DFT results

| Compound | Space group | Case | Method | Remark | Enthalpy of formation [eV per atom] | lab value |
|---|---|---|---|---|---|---|
| LiGa₂ | Fm3̄m, No. 225 | - | PET-OMAD-S (machine-learned potential) | - | -0.01 | - |
| orthorhombic GeS | Pnma, No. 62 | - | DFT (LDA) | - | -0.39 | formation enthalpy -69 kJ/mol (298 K) |
| Cs₂FCl | P4/mbm, No. 127 | - | SevenNet-0 (machine-learned potential) | - | -2.24 | - |
| Nb5N6 | P63/mcm | - | SevenNet-l3i5 (machine-learned potential) | - | -1.05 | - |
| zinc blende ZnSe | F4̄3m, No. 216 | - | DFT-PBEsol | - | -0.67 | formation enthalpy -163 kJ/mol |
| Mg₃ZnO₄ | P3m1, No. 156 | - | DFT-PBEsol | doubtful: it includes the strain energy of another functional's geometry | -2.35 | - |
| h-BN | - | started as P63/mmc | rev-vdW-DF2 | - | -1.35 | formation enthalpy -60.2 kcal/mol (hexagonal, 298 K, fluorine combustion calorimetry) |
| LiFe₂Co₃O₈ | R3m, No. 160 | - | PBE+U | - | -1.59 | - |
| Ta₂CSi | Pmc2₁, No. 26 | - | PET-OMAD-S (machine-learned potential) | doubtful: it relaxed to a cell whose proportions differ from the given one's by over 8% | -0.22 | - |
| AuZn₃ | Pm3̄m, No. 221 | - | DFT-r2SCAN | - | -0.12 | AuZn3 (Pm-3n): formation enthalpy -93.8 kJ/mol (298 K) |
| Sr₂SeSO₂ | Cc, No. 9 | - | SevenNet-0 (machine-learned potential) | - | -1.68 | - |
| Ba₂TiSnO₆ | Fm3̄m, No. 225 | - | DFT-PBE | - | -2.67 | - |
| WTe3O12 | Pmm2 | - | rVV10 | - | -1.03 | - |
| Ag₃Al₃AuSb | Pmm2, No. 25 | - | PET-OMAD-S (machine-learned potential) | - | -0.04 | - |
| LiNbSe₃ | R3̄c, No. 167 | - | DFT-PBEsol | - | -0.71 | - |
| Ga7AlSb8 | P-4m2 | - | DFT-PBE | doubtful: it includes the strain energy of another functional's geometry | -0.15 | - |
| Hf2TaNb2C5 | C2/m | - | DFT-PBEsol | - | -0.83 | - |
| GaAl₄Sb₅ | R3m, No. 160 | - | DFT-PBE | - | -0.19 | - |
| Co7Zn5BC2 | Pmma | - | DFT-PBE | - | -0.01 | - |
| SrPbPI | Pmm2, No. 25 | - | DFT (LDA) | - | -0.68 | - |
| BaCaHf₂O₆ | Imm2, No. 44 | - | DFT-r2SCAN | doubtful: it includes the strain energy of another functional's geometry | -3.68 | - |
| WVSi2 | Pmc21 | - | DFT (LDA) | doubtful: it includes the strain energy of another functional's geometry | -0.27 | - |
| Ge₃N₄ | I4̄3d, No. 220 | - | optB86b-vdW | doubtful: it includes the strain energy of another functional's geometry | -0.14 | Ge3N4 (phase not stated): formation enthalpy -61.9 kJ/mol (298 K) |
| Cs₂PdBr₄ | P4/mmm, No. 123 | - | DFT-PBE | - | -1.34 | - |